DFT results

We ran rev-vdW-DF2 on phenol adsorbed on Ru(0001), with a quarter layer of O in hcp hollows (2×2) (molecular adsorption, coverage 0.99 nm⁻²) and found that its shortest bond from adsorbate C to surface Ru is 2.21 Å.